Calculated properties

[DFT-PBEsol] SnZnSe2 [Cm]: static dielectric constant ε0 = 14.9
[DFT-r2SCAN] MgCd2ZnS4 [Pm, No. 6]: static dielectric constant ε0 = 8.1
[DFT-PBEsol] MgZnGeSe2S2 [C2, No. 5]: static dielectric constant ε0 = 9.6
[DFT-PBEsol] BaBS3 [P1, No. 1]: static dielectric constant ε0 = 9.9
[DFT (LDA)] Rb2CaCl2I2 [I4/mmm, No. 139], +2% biaxial strain in the (001) plane: static dielectric constant ε0 = 8.0
[DFT-PBEsol] KRbAg2O4 [Amm2]: static dielectric constant ε0 = 6.9
[DFT-PBEsol] BeCd3S2Se2 [R3m, No. 160], +1% biaxial strain in the (10-10) plane (remark: doubtful): static dielectric constant ε0 = 10.4
[DFT-PBEsol] TaAsO5 [P4/nmm, No. 129], -3.6% uniaxial strain along [110]: static dielectric constant ε0 = 15.9
[DFT-r2SCAN] Ba3As2O8 [R-3m, No. 166]: static dielectric constant ε0 = 18.5
[DFT-PBEsol] CdBe4S2Se3 [Imm2, No. 44], +3% uniaxial strain along [010], other dimensions held: static dielectric constant ε0 = 9.1
[DFT-PBEsol] LiAgS [Pmn21, No. 31] (remark: doubtful): static dielectric constant ε0 = 12.3
[DFT-PBEsol] YAgS2 [P-421m, No. 113] (remark: doubtful): static dielectric constant ε0 = 17.7
[DFT-PBEsol] Na2BiInS4 [P2/m, No. 10]: static dielectric constant ε0 = 23.9
[DFT-PBEsol] alpha-PbO2-type germanium oxide, +1.5% biaxial strain in the (001) plane: static dielectric constant ε0 = 15.3; vs experimental value: unstrained GeO2 (phase not stated): static permittivity = 7.44 (in the basal plane, 298 K, infrared)
[r²SCAN+D3(BJ)] Cs5H4F [R-3m, No. 166]: static dielectric constant ε0 = 8.3
[DFT-r2SCAN] Sc3Al3N2O6 [C2/m, No. 12]: static dielectric constant ε0 = 14.0
[DFT-r2SCAN] BaSrCdAs2 [Cmc21, No. 36], on the lattice of BaSrMgAs2 (remark: doubtful): static dielectric constant ε0 = 16.6
[DFT-r2SCAN] PtZnF6 [R-3, No. 148], on the lattice of PtHgF6: static dielectric constant ε0 = 6.2
[r²SCAN+D3(BJ)-ATM] delafossite ScCuO2 [R-3m], -1.6% uniaxial strain along [1-100]: static dielectric constant ε0 = 12.2
[DFT-PBEsol] RbCsAg2Au2P2 [C2, No. 5] (remark: doubtful): static dielectric constant ε0 = 15.2
[DFT-PBEsol] K2ThSnS4 [P2/m]: static dielectric constant ε0 = 22.0
[DFT-PBEsol] RbCu3Se2 [P-3m1]: static dielectric constant ε0 = 7.8
[DFT-r2SCAN] Cs2Na2OIBr [I4mm, No. 107]: static dielectric constant ε0 = 8.0
[DFT-PBEsol] baria (BaO) [F-43m, No. 216]: static dielectric constant ε0 = 9.5; vs experimental value: BaO (Fm-3m): static permittivity = 32.8